Calculated properties

Compound  Space group  Functional  V/N [Å³/atom]
Ta5Si3B  P6_3/mcm, #193  r²SCAN  14.5
In3AsSe6  Cm, #8  HSE06+D3  23.6
Nb8CaSr15O24N8  Cm, #8  r²SCAN  14.7
Cu2BiO4  I4_1/a, #88  r²SCAN+rVV10  11.4
Fe3Zr  P6_3/mmc, #194  r²SCAN+rVV10  14.2
In2Se5  C2/m  r²SCAN+rVV10  27.7
BeIn16Ge7Te32  I-4  PBEsol  34.6
Sc6S5  C2/m, #12  r²SCAN+rVV10  18.5
SnAu6Ca2  P-3m1, #164  r²SCAN  21.6
ScMgB  P-3m1  r²SCAN  16.7
Ni12Fe3Ge  Im-3m, #229  r²SCAN  10.9
U3CsO9  P6/mmm, #191  r²SCAN  17.9
Ti2ZnMgO6  R3, #146  r²SCAN  10.3
CuPd3La4  Pmm2, #25  r²SCAN  25.6
GeSiTe3  P-31m, #162  r²SCAN+D4  29.3
Pm4TlTe3  Cmmm, #65  r²SCAN+rVV10  31.3